Calculated properties

When an O vacancy with 2 La substituting for 2 neighboring Hf near the a-HfO<sub>2</sub>/a-In<sub>2</sub>O<sub>3</sub> interface (5.4 Å into the amorphous HfO2 from interface 1) is calculated with TASK (remark: one site in one model; a metastable level in HSE06; involves a charge at which the stack's own anions bond to each other; the same calculation in HSE06 missed its lab check), the transition level above valence band of amorphous In2O3 (+2/+1) is 0.81 eV.